Calculations on substitutional tungsten on the chromium site (site 1 of 2) in silver bichromate (Ag2Cr2O7) [P-1, no. 2] (substitution level 1/8) with r2SCAN meta-GGA (remark: doubtful: the cells may differ in a second way, such as a distortion that only some of them made, so their differences needn't come from the stated change) yield a substitutional energy of -1.00 eV.